[GGA-PBE] 3C-SiC [F-43m], at 9 GPa: theoretical smallest direct gap = 4.583 eV [measured: SiC (3C, F-43m) at ambient pressure: smallest direct gap 6.0 eV (298 K)]